Simulation summary

| compound | space group | case | method | remark | E$_f$ [eV] |
|---|---|---|---|---|---|
| CdHgTe2 | P3m1 | neutral H interstitial, 36-atom cell, from the pure elements | DFT-PBEsol | doubtful | 1.20 |
| trigonal GaBBi$_2$ | P3m1, trigonal | neutral Ga interstitial, 36-atom supercell, referenced to the pure elements | DFT-r2SCAN | doubtful: it includes the strain energy of another functional's geometry | 1.51 |